Computed values

Formula; Symmetry; Case; Theory; Result
InGa2AlAs4; R3m; -; PBEsol; lowest ω_opt(Γ) (< 0 if imaginary) 40.65 cm⁻¹
Sr2PdH4; I4/mmm; -; r2SCAN; lowest ω_opt(Γ) (< 0 if imaginary) 91.78 cm⁻¹
O₆Pb₃Sn; R3̄; at 1.5 GPa; PBEsol; lowest ω_opt(Γ) (< 0 if imaginary) 66.17 cm⁻¹
Al₂Cr₇; P3̄m1; -; r2SCAN; lowest ω_opt(Γ) (< 0 if imaginary) 168.4 cm⁻¹
AsCsLi₄NaP; Pmm2; -; r2SCAN; lowest ω_opt(Γ) (< 0 if imaginary) 56.59 cm⁻¹
Ge₄N₈SiZr; R3m; -; PET-OMat-S (machine-learned potential); "lowest ω_opt(Γ) (< 0 if imaginary) 77.48 cm⁻¹; lattice thermal conductivity at 300 K, averaged over x, y and z 4.786 W/m-K; κ_lat ⊥ c at 300 K 4.082 W/m-K; phonon thermal conductivity along the c-axis at 300 K 6.193 W/m-K; mean phonon thermal conductivity κph at 300 K, excluding phonon-isotope scattering 4.873 W/m-K"
rhombohedral BiFeO3; R3c; -1% biaxial strain in the (0001) plane; HSE06; lowest ω_opt(Γ) (< 0 if imaginary) 80.67 cm⁻¹
TaZr3Ga2; Fmm2; -; PBEsol; "lowest ω_opt(Γ) (< 0 if imaginary) 63.02 cm⁻¹; electron-phonon coupling strength λ 0.461; 300 K electron mean free path 3.920 nm"
KPd2H; Fd-3m; -; optB88-vdW; lowest ω_opt(Γ) (< 0 if imaginary) 55.85 cm⁻¹
Al5PAs3Sb; R3m; -; GFN1-xTB (tight binding); lowest ω_opt(Γ) (< 0 if imaginary) -26.83 cm⁻¹
MoV₅; P3̄m1; +2.4% biaxial strain in the (0001) plane; PBEsol; lowest ω_opt(Γ) (< 0 if imaginary) 162.1 cm⁻¹
AuIrO₂; P6₃/mmc; -; MACE-MPA-0 (machine-learned potential); lowest ω_opt(Γ) (< 0 if imaginary) 37.35 cm⁻¹
AlGa₂Te₃; C2/m; -; rVV10; lowest ω_opt(Γ) (< 0 if imaginary) 40.06 cm⁻¹
RbK5P2; P3m1; -; PBEsol; lowest ω_opt(Γ) (< 0 if imaginary) 51.05 cm⁻¹
Ir₂Ti; Cmmm; -; HSE06; lowest ω_opt(Γ) (< 0 if imaginary) 86.37 cm⁻¹
Au₂Co₄MgMnN₂; I4/mmm; -; PET-OMat-S (machine-learned potential); lowest ω_opt(Γ) (< 0 if imaginary) 54.94 cm⁻¹
cubic perovskite Cl₃CsYb; -; +2.4% uniaxial strain along [110]; SG4; "lowest ω_opt(Γ) (< 0 if imaginary) 36.31 cm⁻¹; one-third of the trace of the high-frequency dielectric tensor 2.850; polarization-averaged long-wavelength refractive index 1.688"
Cs2KInBr4; P2/m; -; PET-OMAD-S (machine-learned potential); lowest ω_opt(Γ) (< 0 if imaginary) 22.48 cm⁻¹
In2PBi; I-42d; -; r2SCAN; lowest ω_opt(Γ) (< 0 if imaginary) 36.27 cm⁻¹
IrLaRh; Imma; -; PBEsol; "lowest ω_opt(Γ) (< 0 if imaginary) 50.48 cm⁻¹; electron-phonon coupling strength λ 0.287; 300 K electron mean free path 6.431 nm"
ordered Mo₀.₂₅W₀.₇₅O₃; Pm; +1.6% biaxial strain in the (001) plane, other dimensions held; HSE06; lowest ω_opt(Γ) (< 0 if imaginary) -188.2 cm⁻¹
IrNiPtTa; Pmmm; -; PBEsol; lowest ω_opt(Γ) (< 0 if imaginary) 85.84 cm⁻¹
ordered HgS₀.₂₅Te₀.₇₅; Amm2; -; Stillinger-Weber (force field); lowest ω_opt(Γ) (< 0 if imaginary) 39.47 cm⁻¹
BeCdSeTe; Pmm2; +0.5% biaxial strain in the (100) plane; HISS; lowest ω_opt(Γ) (< 0 if imaginary) 72.16 cm⁻¹